First-principles data

With DFT-PBEsol, we obtain for IrPt2Zn in P4/mmm a Debye characteristic temperature from elastic data of 309.7 K.
With DFT (LDA), we obtain for α-rhombohedral boron (biaxial ε∥ = +1.2%, (0001) plane) an E(ε) − E(0) of 3.537 meV atom⁻¹ and an avg. in-plane stress (+ = tension) of 6.715 GPa.